{"compound": "W2Mo2SSe7", "space_group": "#8", "system": "+1.5% (100) biaxial strain, out-of-plane dimension fixed", "method": "GFN1-xTB (tight binding)", "computed min. direct gap [eV]": 1.266}
{"compound": "ScGe2SbTe5", "space_group": "#156", "method": "rev-vdW-DF2", "computed min. direct gap [eV]": 0.385}
{"compound": "K5AgS3", "space_group": "#189", "system": "+1.5% (0001) biaxial strain, out-of-plane dimension fixed", "method": "HSE06@PBE", "computed min. direct gap [eV]": 2.093}
{"compound": "LuTaS4", "space_group": "#115", "method": "PBE0", "remark": "doubtful: the step to a band edge, which was taken from another method's bands, may not hold here", "computed min. direct gap [eV]": 1.348}
{"compound": "SnHf3O8", "space_group": "#156", "system": "+1.6% (0001) biaxial strain, out-of-plane dimension fixed", "method": "LDA", "computed min. direct gap [eV]": 3.667}
{"compound": "GaS", "system": "sheet", "method": "PBEsol", "computed min. direct gap [eV]": 2.819}
{"compound": "AuCl", "space_group": "#138", "method": "HSE06", "computed min. direct gap [eV]": 2.720}
{"compound": "LaBiAl2O6", "space_group": "#44", "method": "GW (G0W0 from PBE)", "computed min. direct gap [eV]": 4.602}
{"compound": "SbB5N6", "space_group": "Cm", "system": "on the lattice of AlB5N6", "method": "LAK", "computed min. direct gap [eV]": 3.402}
{"compound": "SbNbO4", "space_group": "#65", "lab value": "SbNbO4 (Pna21): band gap 3.1 eV (powder)", "method": "r2SCAN", "computed min. direct gap [eV]": 0.523}
{"compound": "LuAl3O6", "space_group": "#146", "method": "mBJ", "computed min. direct gap [eV]": 6.690}
{"compound": "YAgSTe", "space_group": "Pmm2", "system": "on the lattice of ScAgSTe", "method": "r2SCAN", "computed min. direct gap [eV]": 0.825}